Calculated properties

formula	space group	case	theory	remark	activation energy for Si-vacancy-mediated diffusion at equilibrium under Nb-rich conditions, referenced to the most stable site [eV]	equilibrium activation energy for diffusion by the Si vacancy mechanism, relative to its most stable site (Si-rich limit) [eV]
NbSi2	P6222	dissolved Rh, rich limits set by the pure elements or spontaneous vacancies, ignoring other compounds	optB86b-vdW on r2SCAN geometries	the same calculation in r2SCAN missed its lab check	2.08	4.60